MgCN2 in I-42d | HSE06 | theoretical density: 1.905 g/cc | mean nearest-neighbor separation: 1.427 Å | a: 9.020 Å | lattice constant c: 5.515 Å | average distance between Mg and its 4 nearest neighbours: 2.063 Å
Ag3Nb in No. 225 | r2SCAN | theoretical density: 10.01 g/cc | mean nearest-neighbor separation: 2.821 Å | a: 6.514 Å | average distance between Nb and its 8 nearest neighbours: 2.821 Å | average distance between Ag and its 8 nearest neighbours: 2.821 Å
Ba3Pb2Sn2Zn2 in No. 8 | PBEsol | theoretical density: 6.800 g/cc | mean nearest-neighbor separation: 2.945 Å | a: 12.90 Å | lattice constant b: 4.758 Å | lattice constant c: 9.596 Å | angle β between the conventional lattice vectors a and c: 97.81 deg
Ba3CaPt6Cu2 in R3m | r2SCAN | theoretical density: 11.99 g/cc | mean nearest-neighbor separation: 2.851 Å | a: 5.659 Å | lattice constant c: 26.21 Å | average distance between Ca and its 16 nearest neighbours: 3.266 Å | average distance between Ba and its 16 nearest neighbours: 3.304 Å
IrLaO6Rh in No. 149 | r2SCAN (remark: not the ground state) | theoretical density: 7.224 g/cc | mean nearest-neighbor separation: 2.019 Å | a: 5.235 Å | lattice constant c: 5.133 Å | average distance between Rh and its 6 nearest neighbours: 1.997 Å
Ta12TiW2Zr in No. 202 | r2SCAN | theoretical density: 15.20 g/cc | mean nearest-neighbor separation: 2.695 Å | a: 10.54 Å | average distance between Ti and its 12 nearest neighbours: 2.885 Å | average distance between Zr and its 12 nearest neighbours: 3.019 Å
Ag2AlBr6Cl2Ga in No. 1 | HSE06 (remark: doubtful: the cell may not be fully relaxed) | theoretical density: 3.413 g/cc | a: 6.927 Å | lattice constant b: 7.043 Å | lattice constant c: 8.761 Å
HfTiNbMn3 in I4/mmm | r2SCAN (remark: doubtful) | theoretical density: 9.066 g/cc | mean nearest-neighbor separation: 2.652 Å | a: 4.354 Å | lattice constant c: 18.71 Å | average distance between Ti and its 14 nearest neighbours: 2.871 Å | average distance between Hf and its 14 nearest neighbours: 2.874 Å
Zr3Nb3Pt2 in R32 | r2SCAN | theoretical density: 10.52 g/cc | mean nearest-neighbor separation: 2.725 Å | a: 7.490 Å | lattice constant c: 9.188 Å | average distance between Nb and its 14 nearest neighbours: 3.076 Å | average distance between Zr and its 14 nearest neighbours: 3.082 Å
Cd3SSeTe4Zn3 in No. 8 | r2SCAN | theoretical density: 5.509 g/cc | mean nearest-neighbor separation: 2.585 Å | a: 18.96 Å | lattice constant b: 4.355 Å | lattice constant c: 8.661 Å | angle β between the conventional lattice vectors a and c: 103.2 deg
ordered Sr0.75Ca0.25Ag2 in No. 5 | r2SCAN | theoretical density: 6.468 g/cc | mean nearest-neighbor separation: 2.943 Å | a: 8.994 Å | lattice constant b: 8.218 Å | lattice constant c: 8.980 Å | angle β between the conventional lattice vectors a and c: 115.6 deg
ordered Mg0.5Zn0.5Pt3 in No. 225 | r2SCAN | theoretical density: 17.48 g/cc | mean nearest-neighbor separation: 2.766 Å | a: 7.823 Å | average distance between Mg and its 12 nearest neighbours: 2.766 Å | average distance between Zn and its 12 nearest neighbours: 2.766 Å
Cs4Te3Se3 in P1 | r2SCAN | theoretical density: 4.529 g/cc | mean nearest-neighbor separation: 3.039 Å | a: 7.247 Å | lattice constant b: 7.251 Å | lattice constant c: 8.542 Å | average Te nearest-neighbor distance: 2.638 Å
Cs2Na3Br5 in C2/m | HSE06 | theoretical density: 3.401 g/cc | mean nearest-neighbor separation: 3.067 Å | a: 16.13 Å | lattice constant b: 4.691 Å | lattice constant c: 11.53 Å | angle β between the conventional lattice vectors a and c: 124.7 deg
SnSi3Se8 in C2 | HSE06 | theoretical density: 4.074 g/cc | mean nearest-neighbor separation: 2.301 Å | a: 8.504 Å | lattice constant b: 9.379 Å | lattice constant c: 8.532 Å | angle β between the conventional lattice vectors a and c: 90.09 deg
AlAuGaTi in No. 47 | r2SCAN | theoretical density: 8.993 g/cc | mean nearest-neighbor separation: 2.761 Å | average distance between Al and its 12 nearest neighbours: 2.817 Å | average distance between Ga and its 12 nearest neighbours: 2.817 Å
AlMo4W in No. 12 | r2SCAN | theoretical density: 10.61 g/cc | mean nearest-neighbor separation: 2.689 Å | a: 9.892 Å | lattice constant b: 3.146 Å | lattice constant c: 6.315 Å | angle β between the conventional lattice vectors a and c: 108.8 deg
La3Pt4Zn3Cd in Cm | r2SCAN | theoretical density: 10.76 g/cc | mean nearest-neighbor separation: 2.739 Å | a: 16.35 Å | lattice constant b: 4.148 Å | lattice constant c: 7.676 Å | angle β between the conventional lattice vectors a and c: 116.9 deg
BaCa2OSb2Sr in No. 44 | HSE06 | theoretical density: 4.479 g/cc | mean nearest-neighbor separation: 2.799 Å | a: 4.841 Å | lattice constant b: 4.913 Å | lattice constant c: 17.61 Å | average Sr nearest-neighbor distance: 2.484 Å
InLaSe3 in P21/m | HSE06 | theoretical density: 5.448 g/cc | mean nearest-neighbor separation: 2.710 Å | a: 6.103 Å | lattice constant b: 4.551 Å | lattice constant c: 10.85 Å | angle β between the conventional lattice vectors a and c: 97.19 deg; vs experimental value: InLaSe3 (hexagonal): density 5.78 g/cm³ (directly measured density, not X-ray)
K2Hf2BrCl5 in Amm2 | r2SCAN | theoretical density: 4.305 g/cc | mean nearest-neighbor separation: 2.779 Å | a: 5.384 Å | lattice constant b: 7.432 Å | lattice constant c: 13.35 Å | average distance between Cl and its 2 nearest neighbours: 2.621 Å
BiO8V2Y in No. 119 | HSE06 | theoretical density: 5.303 g/cc | mean nearest-neighbor separation: 1.810 Å | a: 7.218 Å | lattice constant c: 6.343 Å | average distance between Bi and its 8 nearest neighbours: 2.430 Å | average distance between Y and its 8 nearest neighbours: 2.386 Å
AlAu6Ga2Sr3Zn3 in No. 22 | r2SCAN | theoretical density: 9.289 g/cc | mean nearest-neighbor separation: 2.748 Å | a: 6.186 Å | lattice constant b: 11.33 Å | lattice constant c: 18.44 Å | average distance between Ga and its 4 nearest neighbours: 2.620 Å
Co6Fe3Al2In in Immm | r2SCAN | theoretical density: 8.011 g/cc | mean nearest-neighbor separation: 2.437 Å | a: 4.060 Å | lattice constant b: 5.780 Å | lattice constant c: 12.19 Å | average distance between Al and its 8 nearest neighbours: 2.463 Å